Calculated properties

Crystal  Space group  Theory  Remark  Energy of formation [eV per atom]
FeZnSn$_{2}$O$_{6}$  R3, rhombohedral  r2SCAN meta-GGA  -  -1.7
Pb5S2Se2Te  C2/m  PET-MAD-S 1.6 (machine-learned potential)  -  -0.6
Ag$_{2}$ReF$_{6}$  P-3m1, trigonal  r2SCAN meta-GGA  -  -1.8
Cu$_{5}$Zn$_{4}$In  P4/mmm, tetragonal  r2SCAN meta-GGA  -  -0.1
VMoP$_{2}$  P-6m2, hexagonal  GGA-PBEsol  -  -0.8
Ta$_{2}$Sn$_{3}$S$_{3}$Se$_{7}$  P3m1, trigonal  rev-vdW-DF2  -  -0.5
Nb$_{2}$Co$_{2}$GaSb  I-42d, tetragonal  SCAN  doubtful: it includes the strain energy of another functional's geometry  -0.5
CaYSe$_{2}$  R-3m, rhombohedral  HSE06 hybrid DFT  doubtful: it includes the strain energy of another functional's geometry  -2.1
Mn2Pt3  I4/mmm  BEEF-vdW  not the ground state; doubtful: it includes the strain energy of another functional's geometry  -0.3
SnTiH$_{6}$  Fm-3m, cubic  DFT-LDA  -  0.2
ordered Sn$_{0.5}$Ge$_{0.5}$Se  C2/m, monoclinic  AM05  doubtful: it includes the strain energy of another functional's geometry  -0.4
Hf$_{2}$ZrSnS$_{8}$  C2/m, monoclinic  rev-vdW-DF2  -  -1.4
Sr3Bi2  P-3m1  r2SCAN meta-GGA  -  -1.1
L12-ordered CoPt$_{3}$  -  r2SCAN meta-GGA  -  -0.1
Cd4HgS4Te  Cm  r2SCAN meta-GGA  -  -0.6
PbMg2As2O8  R-3  HSE06 hybrid DFT  -  -1.9
ordered Hf$_{0.5}$Zr$_{1.5}$SnAs  P3m1, trigonal  r2SCAN+SOC  -  -0.9
Co$_{5}$Cu$_{4}$  I4/mmm, tetragonal  r2SCAN meta-GGA  -  0.1
LiHfRh$_{4}$Zn$_{2}$  P4/mmm, tetragonal  r2SCAN meta-GGA  -  -0.6
TaHf$_{7}$N$_{4}$  P3m1, trigonal  r2SCAN meta-GGA  -  -1.3
Na$_{3}$AuS$_{2}$  R32, rhombohedral  r2SCAN meta-GGA  -  -0.9
PdNO$_{2}$F$_{6}$  Cmmm, orthorhombic  SOGGA  doubtful: it includes the strain energy of another functional's geometry  -0.9
Zr$_{3}$CrAl$_{2}$C$_{2}$  P3m1, trigonal  PET-OMat-S (machine-learned potential)  -  -0.5
WPb$_{3}$S$_{4}$Se$_{4}$  R3m, rhombohedral  SCAN  doubtful: it includes the strain energy of another functional's geometry  -0.3